Task: estimate the PBE result for a hydrogen-on-fluorine substitution (H(F)) in Cs3AlF6 (space group Fm-3m) (1 out of 24).
Answer: energy of substitution 4.91 eV

Q: What does PBEsol give for a selenium-on-tellurium substitution (Se(Te)) in a sheet of MoTe2 (1 out of 24)?
A: The energy of substitution is -0.61 eV.